Calculated properties

gaseous GeH3(OSiMe3), name: (trimethylsiloxy)germane / binary-encounter-Bethe (BEB) theory on G0W0 levels//ωB97X-D3(BJ) (remark: not checked against measurements) / total electron-impact ionization cross section at 100 eV: 18.3 Å² / total electron-impact ionization cross section at 200 eV: 14.2 Å² / total electron-impact ionization cross section at 500 eV: 8.20 Å² / total electron-impact ionization cross section at 1000 eV: 4.93 Å²
gaseous BCl2(OSiH3), name: dichloro(siloxy)borane / binary-encounter-Bethe (BEB) theory on G0W0 levels//ωB97X-D3(BJ) (remark: not checked against measurements) / total electron-impact ionization cross section at 100 eV: 13.2 Å² / total electron-impact ionization cross section at 200 eV: 10.4 Å² / total electron-impact ionization cross section at 500 eV: 6.00 Å² / total electron-impact ionization cross section at 1000 eV: 3.62 Å²
gaseous Cu(O2CH)2, name: bis(formato)copper / binary-encounter-Bethe (BEB) theory on G0W0 levels//ωB97X-D3(BJ) (remark: not checked against measurements) / total electron-impact ionization cross section at 100 eV: 12.9 Å² / total electron-impact ionization cross section at 200 eV: 11.6 Å² / total electron-impact ionization cross section at 500 eV: 7.74 Å² / total electron-impact ionization cross section at 1000 eV: 4.97 Å²
gaseous HC3N, name: cyanoacetylene / binary-encounter-Bethe (BEB) theory on G0W0 levels//ωB97X-D3(BJ) (remark: not checked against measurements) / total electron-impact ionization cross section at 100 eV: 6.89 Å² / total electron-impact ionization cross section at 200 eV: 5.60 Å² / total electron-impact ionization cross section at 500 eV: 3.35 Å² / total electron-impact ionization cross section at 1000 eV: 2.04 Å²